Simulation summary

| Formula | Space group | System | Method | Result |
|---|---|---|---|---|
| inverse spinel nickel ferrite | Imma | - | r2SCAN+U | mean Bader basin volume (Ni) 8.4 Å³; mean Bader basin volume (Fe) 8.4 Å³; mean Bader basin volume (O) 11.9 Å³ |
| Cu2GeF8 | C2/m | - | HSE | calculated band gap 5.00 eV |
| Pt3Au7 | C2/m | - | r²SCAN | reflectance (450 nm) 55 %; reflectance (550 nm) 59 %; reflectance (633 nm) 63 %; reflectance (650 nm) 64 % |
| PuC10O2N2H10Cl4 | P-1 | - | r2SCAN+rVV10 | energy of formation -0.55 eV per atom |
| Ca3AuGa3Ge2 | P-62m | - | r²SCAN | field gradient Vzz (Ca) -0.86 ×10²¹ V/m²; field gradient's asymmetry (Ca) 0.56; quadrupole coupling size (Ca) 0.846 MHz; highest NQR line (Ca) 0.175 MHz; field gradient Vzz (Ga) -4.60 ×10²¹ V/m²; field gradient's asymmetry (Ga) 0.16 |
| CsRb2Tl3F6 | C2/m | - | r²SCAN | field gradient Vzz (Cs) -6.56 ×10²¹ V/m²; field gradient's asymmetry (Cs) 0.77; quadrupole coupling size (Cs) 0.544 MHz; highest NQR line (Cs) 0.109 MHz; field gradient Vzz (Rb) -3.21 ×10²¹ V/m²; field gradient's asymmetry (Rb) 0.12 |
| CaPd4SnP2 | P4/mmm | - | r²SCAN | mean Bader charge (Ca) 1.44 e; mean Bader charge (Pd) -0.35 e; mean Bader charge (Sn) 0.67 e; mean Bader charge (P) -0.36 e |
| Ag5BiTe4 | Pmmn | - | r2SCAN+rVV10 | energy of formation -0.09 eV per atom |
| ErPdGe | Imm2 | - | r²SCAN | elastic constant (C44) 46.7 GPa; elastic constant (C55) 61.0 GPa; elastic constant (C66) 45.3 GPa |
| Pd3AgSb | P21/m | - | r²SCAN | bulk modulus 134 GPa |
| Eu2SiS4 | P21/m | 151Eu Mössbauer spectrum | r²SCAN | mean isomer shift against EuF3 -13.4 mm/s |
| La2HfCo9 | R-3m | - | r²SCAN | nearest neighbours (Co–Co) 2.35 Å; nearest neighbours (Hf–Co) 2.79 Å; nearest neighbours (La–Co) 2.89 Å |